| Compound | Space group | System | Theory | Remark | Result |
|---|---|---|---|---|---|
| ordered Mg0.375Zn0.625Se | Pm | - | DFT-PBEsol | - | orientationally averaged effective hole mass (harmonic average) 0.375 m₀ |
| FeAsS | P21/c | +2% biaxial strain in the (100) plane | DFT-PBE | doubtful | orientationally averaged effective hole mass (harmonic average) 1.746 m₀ |
| Mg4SnN4 | P-43m | - | DFT-PBE | - | orientationally averaged effective hole mass (harmonic average) 2.248 m₀; shear modulus (VRH average) 77.29 GPa; Young's modulus (Voigt–Reuss–Hill average) 187.6 GPa; second-order elastic constant C11 216.2 GPa; second-order elastic constant C12 55.86 GPa |
| Sr2HfTiO6 | P4/mmm | - | RPBE | doubtful | orientationally averaged effective hole mass (harmonic average) 1.361 m₀ |
| alpha-molybdenum ditelluride | - | [1-100] axis strained uniaxially by +1.2% | rVV10 | - | orientationally averaged effective hole mass (harmonic average) 1.358 m₀; total energy per atom referenced to zero strain 1.187 meV/atom; longitudinal stress in uniaxial tension (+) or compression (−) 1.187 GPa |
| beta-Hg2MoO4 | P21/c | +2.4% uniaxial strain along [001], other dimensions held | rev-vdW-DF2 | - | orientationally averaged effective hole mass (harmonic average) 0.809 m₀ |
| AlB5N6 | Amm2 | - | rev-vdW-DF2 | doubtful | orientationally averaged effective hole mass (harmonic average) 1.134 m₀ |
| Al4SeS3 | P3m1 | - | PBEsol+D3(BJ) | - | orientationally averaged effective hole mass (harmonic average) 0.539 m₀ |
| HfZr2SnS8 | I-4 | at p = 4 GPa | DFT-PBEsol | - | orientationally averaged effective hole mass (harmonic average) 0.487 m₀ |
| ordered Mo0.75W0.25S2 | Imm2 | [001] axis strained uniaxially by +1.5% | GFN1-xTB (tight binding) | doubtful | orientationally averaged effective hole mass (harmonic average) 1.229 m₀ |
| Rb2Y2S3O | Pm | - | DFT-PBEsol | - | orientationally averaged effective hole mass (harmonic average) 0.634 m₀ |
| LaSc3B4O12 | R32 | on the lattice of LaFe3B4O12 | revTPSS | - | orientationally averaged effective hole mass (harmonic average) 1.349 m₀ |
| LiAgCl2 | P4/mmm | - | PBEsol+SOC | - | orientationally averaged effective hole mass (harmonic average) 0.652 m₀ |
| Mg3F2Br4 | I4/mmm | (001) biaxial strain, ε = +1.2% | DFT-PBEsol | - | orientationally averaged effective hole mass (harmonic average) 1.355 m₀; total energy per atom referenced to zero strain 1.237 meV/atom; average in-plane stress (tensile positive) 0.710 GPa |
| MgY2Te4 | P-6m2 | - | DFT-PBE | - | orientationally averaged effective hole mass (harmonic average) 0.722 m₀; shear modulus (VRH average) 4.73 GPa; Young's modulus (Voigt–Reuss–Hill average) 13.55 GPa; second-order elastic constant C11 36.35 GPa; second-order elastic constant C12 34.35 GPa |
| ordered MoS0.75Te1.25 | Cm | [010] axis strained uniaxially by -1.2% | optB88-vdW | - | orientationally averaged effective hole mass (harmonic average) 1.346 m₀ |
| Sr2LaRuO6 | R-3 | - | DFT-PBEsol | doubtful: the gap is so narrow that the bands may be inverted | orientationally averaged effective hole mass (harmonic average) 3.523 m₀ |
| α-Ga4GeO8 | - | - | DFT-PBEsol | - | orientationally averaged effective hole mass (harmonic average) 2.999 m₀ |
| ordered Ge1.5Si1.5N4 | Imm2 | (100) biaxial strain, ε = +2.25% | DFT-r2SCAN | - | orientationally averaged effective hole mass (harmonic average) 0.771 m₀; total energy per atom referenced to zero strain 18.32 meV/atom; average in-plane stress (tensile positive) 14.30 GPa |
| zinc germanium nitride | R-3m | (10-10) biaxial strain, ε = +1.5% | DFT-PBEsol | doubtful | orientationally averaged effective hole mass (harmonic average) 0.613 m₀ |
| lead(II) bromide | - | atomically thin sheet | DFT (LDA) | doubtful | orientationally averaged effective hole mass (harmonic average) 2.697 m₀ |
| ordered In1.5Ga0.5O3 | R3 | sheared by +3% between the [11-20] and [0001] axes | DFT-PBE | doubtful | orientationally averaged effective hole mass (harmonic average) 1.635 m₀ |
| ScInGa2O6 | R3 | -0.75% biaxial strain in the (0001) plane | DFT-PBE | doubtful | orientationally averaged effective hole mass (harmonic average) 1.937 m₀ |
| SnGe3Si2N8 | Pm | sheared by +3% between the [001] and [010] axes | PBE+D3 | doubtful | orientationally averaged effective hole mass (harmonic average) 1.480 m₀ |